Simulation summary

crystal  space group  system  method  remark  result
the reaction cyclo[CH(O)CHCHCH2CHCH]* → cyclo[CH(O)CHCHCHCHCH]* + H* on Ir(100)  -  -  RPBE//rev-vdW-DF2  -  Ea from the adsorbed reactant 0.77 eV
gaseous Ni(EtCp)2  -  name: bis(ethylcyclopentadienyl)nickel  binary-encounter-Bethe (BEB) theory on G0W0 levels//ωB97X-D3(BJ)  not checked against measurements  Maxwellian electron-impact ionization rate coefficient at Te = 2 eV 1.8e-15 m³/s; Maxwellian electron-impact ionization rate coefficient at Te = 3 eV 1.1e-14 m³/s; Maxwellian electron-impact ionization rate coefficient at Te = 5 eV 5.9e-14 m³/s; Maxwellian electron-impact ionization rate coefficient at Te = 10 eV 2.8e-13 m³/s
AlH(CH3) adsorbed on Al/Ni-terminated NiAl(110) precovered with 7.5 CH3 per nm²  -  0.94 nm² cell  r2SCAN+rVV10//rev-vdW-DF2  the same calculation in rev-vdW-DF2 missed its lab check on clean surfaces; the layer rearranges into a lower form than its reference  E_form (ref. Al(s), CH₄(g)) -0.40 eV; change in E_ads with respect to the pristine surface (positive = less strongly bound) 0.27 eV
the reactant complex of the gas-phase ligand exchange TaH2(CH3)Cl2 + BH3 → TaH3Cl2 + BH2CH3  -  singlet  PW6B95-D3(BJ)//ωB97X-D3(BJ)  not checked against measurements  H(298 K) − ΣH(free reactants, 298 K) -169.9 kJ/mol
TaCl5 adsorbed on bare GaAs(110)  -  coverage 0.74 per nm², intact  r2SCAN+rVV10  this method missed its lab check  Ead (negative values indicate attraction to the surface) -1.54 eV
Ge(110), with one H on each top Ge atom  -  etch step (*Ge)(*GeH)2GeH + Br(g) → (*Ge)(*GeH)2Ge• + HBr(g) (Br• taking H), 1.36 nm² cell  rev-vdW-DF2//r2SCAN+rVV10  r2SCAN+rVV10 missed its lab check on barriers; a barrierless path may exist; a higher saddle may lie on the way; a lower path may exist; other bonds change too; semilocal DFT tends to lower or remove radicals' barriers; the etchant has already bound at the start; the saddle covers only part of the step; the saddle may be that of another motion  ΔE‡_rev (adsorbed products → TS) 0.27 eV
near-interface N_Si in SiO₂/4H-SiC (polar faces)  -  0.6 Å into the 4H-SiC from interface 2, the C face, (000-1), of 4H-SiC against SiO2, at a site bonded to 4 C, Fermi level at the VBM of 4H-SiC, against N2 molecules and Si  r2SCAN  one site in one model; includes a wider rearrangement of the stack; its depth differs with its charge; not checked against measurements  formation energy (q = +2) 2.09 eV
gas-phase reaction Ru(C2H5)Cp(CO)2 + SiCl(OSiH3)3 → Ru(C2H5)Cl(CO)2 + Si(OSiH3)3(cyclo[CHCHCHCHCH])  -  second reactant: a molecular model of a chloride; surface modeled: silica  ωB97M-V//ωB97X-D3(BJ)  not checked against measurements  enthalpy of reaction at 298 K 171.8 kJ/mol; molar Gibbs energy change on reaction at 100 °C and a pressure of 1 bar 170.4 kJ/mol; molar Gibbs energy change on reaction at 200 °C and a pressure of 1 bar 169.2 kJ/mol; molar Gibbs energy change on reaction at 300 °C and a pressure of 1 bar 167.9 kJ/mol; molar Gibbs energy change on reaction at 400 °C and a pressure of 1 bar 166.4 kJ/mol
amorphous indium gallium zinc oxide with an atomic ratio of In:Ga:Zn = 4:2:3  -  O atom (neighbours In at 2.08 Å (which has 5 O), Zn at 2.17 Å (4 O), In at 2.17 Å (5 O), In at 2.23 Å (6 O); 2.51 Å from the defect) at an O vacancy (charge 0; the missing O was bonded to 1 In, 1 Ga and 2 Zn; nearest metals Ga at 1.5 Å, Zn at 1.7 Å, Zn at 2.1 Å, In at 2.4 Å and Zn at 3.4 Å)  LAK ΔSCF on r2SCAN geometries  not checked against measurements; a learned potential made the glass  O 1s core-level shift (CLS) from the mean O binding energy in the pristine film 0.01 eV
hexagonal BN  -  nitrogen-on-boron antisite (N_B), total magnetic moment 0 μB for q = 0 and 1 μB for q = -1  HSE06  a lower electronic state was found; the same atoms are lower as another defect; such energies were too low in their lab check  E_opt (vertical), electron photoionization to the conduction band from charge -1 2.68 eV; vertical optical emission energy, defect to valence band, charge -1 before capture 2.87 eV
monoclinic ZrO₂  P2₁/c, #14  defect pair of chlorine replacing oxygen and lanthanum replacing zirconium (Cl_O–La_Zr), charge +1, spin 1/2, on the O site with 3 Zr at a mean 2.09 Å, about C1 symmetry, nucleus: Cl with 2 O at 2.35 to 2.68 Å, 3 Zr at 2.49 to 2.97 Å and 1 La at 2.84 Å, part of the defect, 2.35 Å from the atom with the most spin  PBEsol on HSE06 geometries  this charge is never the stable one; the isotropic part lacks core polarization; in a test radical the isotropic part was over 25% off the all-electron value  a_iso(³⁵Cl) 52.1 MHz; anisotropic ³⁵Cl hyperfine parameter b (A∥ = a + 2b) 33.8 MHz
ZrSiO₄  I4₁/amd, #141  defect pair of phosphorus replacing silicon and the hydrogen interstitial (P_Si–Hᵢ), charge 0, Cs symmetry, local vibrational mode: the 2nd highest of 5, a bend or wag of H across its bond to P  r2SCAN  -  harmonic isotopic shift on replacing ¹⁶O with ¹⁸O at a site 1.63 Å from the defect's P -2.7 cm⁻¹
MeOH adsorbed on bare zinc-blende ZnS(110)  -  associative (non-dissociative) adsorption at 0.82 nm⁻²  HSE06-D3//r2SCAN+rVV10  the same calculation in r2SCAN+rVV10 missed its lab check  Ead (negative values indicate attraction to the surface) -0.99 eV
a-GaZnO (Ga:Zn = 1:2)  -  Zn atom (bonded to 3 O and 1 H; to 4 O without the defect; 1.69 Å from the defect) at an O vacancy holding two H (charge +2; as one H on metal and a hydroxyl; the missing O was bonded to 4 Zn; nearest metals Zn at 1.8 Å, Zn at 1.9 Å, Zn at 2.1 Å, Zn at 2.4 Å and Zn at 3.4 Å)  HSE06 on r2SCAN geometries  such values missed their lab check; a learned potential made the glass  electric quadrupole interaction constant C_Q(⁶⁷Zn) 17.0 MHz
amorphous indium gallium zinc oxide with an atomic ratio of In:Ga:Zn = 1:1:4  -  O atom (bonded to 1 In, 1 Ga and 1 Zn; 2.92 Å from the defect) at an O vacancy holding two H (charge 0; as two H on metals; the missing O was bonded to 1 In, 1 Ga and 2 Zn; nearest metals Ga at 1.8 Å, Zn at 2.1 Å, In at 2.4 Å, Zn at 2.6 Å and Ga at 3.3 Å)  LAK on r2SCAN geometries  such values missed their lab check; a learned potential made the glass  ¹⁷O C_Q 4.68 MHz
B-Ta₂O₅  C2/c, #15  zirconium replacing tantalum (Zr_Ta)  HSE06  less sure for a partly filled d or f shell; the host's gap is unsure  ε(+1/−1) − Ev 0.94 eV; Ec − ε(+1/−1) 3.81 eV
amorphous indium gallium zinc oxide with an atomic ratio of In:Ga:Zn = 5:1:3  -  O atom (of those within 4 Å) whose 1s level changes most at an O vacancy (charge +2)  r2SCAN with a full core hole  such values missed their lab check; a learned potential made the glass; some sites aren't minima in HSE06; some sites include a lasting rearrangement of the glass  shift in the centre of gravity of the O K-edge absorption with respect to the same atom in the absence of the defect, mean across 27 sites 0.02 eV; shift of the intensity-weighted mean energy of the oxygen K-edge absorption from the same atom's defect-free value, minimum over 27 sites -0.45 eV; O K-edge absorption centroid shift relative to the same atom without the defect, maximum over 27 sites 0.60 eV; 1σ width of the distribution of O K-edge absorption centroid shifts over 27 sites 0.25 eV; O K-edge absorption centroid shift relative to the same atom without the defect, averaged over the 6 sites coordinated by 2 In and 2 Zn 0.04 eV; O K-edge absorption centroid shift relative to the same atom without the defect, averaged over the 5 sites coordinated by 3 In and 1 Zn -0.09 eV
amorphous indium gallium zinc oxide with an atomic ratio of In:Ga:Zn = 3:2:1  -  Ga atom (bonded to 4 O at 1.79 to 1.86 Å), quenched, defect-free, sample ID 4  r2SCAN with semicore states  such values missed their lab check; a learned potential made the glass  ⁷¹Ga C_Q 11.5 MHz
rearranged clean β-Si₃N₄(0001) + 2.7 H(ads) per nm²  -  reaction 1/2 H2(g) → H(surface), 1.50 nm² surface cell  rev-vdW-DF2//r2SCAN+rVV10  not checked against measurements; its edge-sharing tetrahedra may be unusually reactive  average reaction energy from zero to this coverage -1.33 eV
formation of H* and I* from HI* on Si-terminated tetragonal WSi₂(112) precovered with 14.5 × 10¹⁴ O atoms/cm²  -  surface cell area 1.24 nm²  r2SCAN+rVV10//rev-vdW-DF2  not checked against measurements; the surface itself rearranges; the layer rearranges into a lower form than its reference; the layer has a lower arrangement that the search missed; may include a further rebuilding of the surface  ΔEr (each adsorbed species calculated separately) -0.96 eV
N vacancy near the interface of Si₃N₄ on polar GaN surfaces  -  2.2 Å deep in a-Si₃N₄ on N-face GaN (0001̄), interface 2, 3 Si neighbours, Fermi level at the GaN valence-band maximum, chemical potential from the N₂ molecule  HSE06  one site in one model; a nearby site is lower; a lower state of another sort isn't counted; its rebonding leaves an atom further out short of a bond; not checked against measurements  formation energy (q = +3) -4.06 eV
adsorbed CH₃ on IrAl(110) (mixed Al/Ir termination, CH₂CHCH₂ precoverage 2.9 nm⁻²)  -  surface cell area 1.02 nm²  r2SCAN+rVV10//rev-vdW-DF2  the same calculation in rev-vdW-DF2 missed its lab check on clean surfaces  adsorption energy, with more negative values meaning stronger binding -1.96 eV; change in E_ads with respect to the pristine surface (positive = less strongly bound) -0.03 eV
RuTi  Pm3̄m, #221  gold diffusion via vacancies, occupying the Ru lattice site, associated with a missing Ru atom  RPBE on r2SCAN geometries  not checked against measurements  solute–vacancy binding energy (positive = attractive) 0.24 eV
β-Ga₂O₃  -  defect pair of nitrogen replacing oxygen and a gallium-site vacancy (N_O–V_Ga), Ga site with 4 O neighbours at a mean 1.84 Å and O site with 3 Ga neighbours at a mean 1.87 Å, magnetic moment 0 μ_B at q = -2 and 1 μ_B at q = -3  HISS  one charge is never the lowest (negative U); a lower electronic state was found; the pair isn't bound at some charges; one vibration describes it poorly; from an extrapolated curve; such values missed their lab check  SHR in charge state -3, from the geometry of charge state -2 140
4H-SiC  -  defect pair of a silicon-site vacancy and the oxygen interstitial (V_Si–Oᵢ), at the k site of the Si sublattice, magnetization 1 μB (charge state -1) and 0 μB (charge state -2), metastable geometry in charge state -1  HSE06  the same atoms are lower as another defect; such energies were too low in their lab check  Eem^vert (e⁻ capture, initial q = -1) 0.16 eV; E_opt (vertical), electron photoionization to the conduction band from charge -2 0.95 eV; vertical optical emission energy, defect to valence band, charge -2 before capture 2.19 eV; vertical excitation energy from the VBM to the defect level, initial charge state -1 2.98 eV
amorphous In-Ga-Zn oxide (In:Ga:Zn = 1:1:2)  -  O atom (bonded to 2 In and 2 Zn; 2.52 Å from the defect) at interstitial H (charge -1; as H on metal; nearest metals Zn at 1.8 Å, Zn at 1.8 Å, Zn at 2.5 Å, Zn at 2.7 Å and In at 3.0 Å)  r2SCAN  not checked against measurements; a learned potential made the glass; usually not the lowest form at this charge; without the cell's charged background, about 0.2 eV higher per unit of positive charge; with the core hole its sign may differ  initial-state ΔBE(O 1s) vs. the O mean in the defect-free film -0.17 eV; O 1s binding energy shift in the initial-state approximation, relative to the same atom without the defect -0.17 eV
scission of the Si-N bond of Si(NH₂)₂(OH)-NHSiH₃ (a Si3N4 model cluster) by OH⁻ in aqueous solution  -  associative attack at 1 molar etchant, with 6 more water molecules included explicitly  ωB97M-V/C-PCM//B3LYP-D4  this method missed its lab check; ωB97M-V's Si-N barriers are far below those from measured etch rates  ΔG‡(25 °C, largest rise from reactants or any earlier minimum) 59.2 kJ/mol; common logarithm of the transition-state theory (TST) rate per bond per second in 1 molar etchant at 25 °C 2.4
aqueous oxidation of the Si-H bond of Si-H on the dimer of a nine-atom cage cut from Si(100) and capped with H (a cluster model of silicon) by peracetic acid  -  one-step oxidation, [etchant] = 1 M, 3 extra explicit H2O  LC-ωPBE-D3(BJ)/SMD//B3LYP-D4  this method missed its lab check; the change with temperature is unreliable  common logarithm of the transition-state theory (TST) rate per bond per second in 1 molar etchant at 80 °C -11.4
overlayer of Al₂O₃ on (001)-oriented In₀.₅Ga₀.₅As terminated by arsenic atoms  -  As atom (bonded to 1 As at 2.45 Å, 1 Ga at 2.56 Å and 1 In at 2.65 Å; 1.4 Å from the defect's centre; 1.3 Å into the In0.5Ga0.5As from the interface) at an As dangling bond (backed by one As, one Ga and one In) with added F (charge -1; spin moment 1 μB; 0.2 Å into the In0.5Ga0.5As from the interface) in a stack  HSE06  one small model of the interface; the alloy is an ordered stand-in; the passivant doesn't stay bonded at the defect; the defect has rebonded away from its first site  IAO partial charge on As in the ground state 0.12 e
the reaction CH3Br* → CH3* + Br* on W(110)  -  -  RPBE//rev-vdW-DF2  -  Ea from the adsorbed reactant 0.33 eV; apparent activation barrier, referenced to the gas-phase reactant 0.16 eV
amorphous indium gallium zinc oxide with an atomic ratio of In:Ga:Zn = 1:4:1  -  O atom (bonded to 1 In and 3 Ga; 2.94 Å from the defect) at an O vacancy (charge 0; the missing O was bonded to 3 Ga and 1 Zn; nearest metals Ga at 1.4 Å, Ga at 1.8 Å, Ga at 2.4 Å, Zn at 2.5 Å and Ga at 3.7 Å)  r2SCAN  such values missed their lab check; a learned potential made the glass  ¹⁷O C_Q 2.78 MHz; ηQ 0.75
reaction SiH₂I₂* → SiH₂I* + I* on Si-terminated NbSi₂(101̄2) precovered with 5.2 I per nm²  -  surface cell area 1.53 nm²  rev-vdW-DF2  a lower path, on which other bonds change too, may exist  silicon-iodine distance in the activated complex (bond being broken) 3.07 angstrom; absolute value of the transition-state imaginary frequency, frozen slab 11 cm⁻¹; transition-state net Bader charge of the adsorbate -0.38 e; ΔZPE‡ (forward) -0.03 eV